Simulation summary

At the HSE06+D3(BJ) level, a neutral S antisite on the Se site (site 5 of 7) in Hf2Ti2SSe7 (P3m1, no. 156) (36 atoms per supercell) shows a density of states within about 0.4 eV of the Fermi level of 0.060 states/eV per atom.
According to r2SCAN+rVV10, Ca2SiO4 (001) (C2/c, no. 15) (film thickness 14.9 Å) has a computed smallest direct gap of 4.530 eV.
At the DFT-PBEsol level, Cd4HgSe5 (11-20) (R3m, no. 160) (film thickness 8.6 Å) shows an electron affinity of 4.47 eV.
According to DFT-HSE06, a Pb-for-In substitution (site 5 of 6) in In8P5As3 (Cm, no. 8) (substitution level 1/16) (remark: doubtful: it includes the strain energy of another functional's geometry) has a substitution energy of 1.65 eV.
At the DFT-r2SCAN level, a neutral missing Pt atom (site 3 of 5) in MoCoPt14 (P4/mmm, no. 123) (32 atoms per supercell) (remark: doubtful) shows a net spin moment of the cell of 9.256 μB.
At the DFT-r2SCAN level, a neutral Y vacancy (site 2 of 2) in Y3VPd12 (P4/mmm) (32-atom cell, from the pure elements) shows a formation energy of 5.26 eV.
At the DFT (LDA) level, a two-dimensional crystal of Sn2SSe (Pmc2_1, no. 26) (thickness 1 layer) shows an electron affinity of 3.61 eV.
According to DFT-r2SCAN, a neutral Mn antisite on the Mg site (next to 2 Ga and 10 Mg) in Mg14MnGa (P-6m2, no. 187) (48-atom cell, chemical potentials of the pure elements) has a formation energy of 0.28 eV.